Calculated properties

ordered GeSe0.5Te0.5 (P2_1/m), applied [100]–[010] shear of +1.12%; GW (G0W0@PBE) (remark: doubtful: the step to a band edge, which was taken from another method's bands, may not hold here); computed direct band gap 0.427 eV
alpha-WO3 (P4/nmm), applied [100]–[001] shear of +4.5%; DFT-HSE06 (remark: doubtful); orientationally averaged effective hole mass (harmonic average) 1.532 m₀
La3YAu4Sn4 (C2/m); DFT-HSE06; DOS within ~0.4 eV of E_F 0.334 states/eV per atom
CuNi5 (P-6m2); DFT (LDA); DOS within ~0.2 eV of E_F 1.648 states/eV per atom; DOS spin polarization near E_F -75.84 %; maximum atom-resolved spin moment 0.618 μB; MAE (positive for easy axis) -0.019 meV per atom; E_MCA/V (easy axis positive) -0.295 MJ/m³; local orbital moment on the most magnetic species 0.041 μB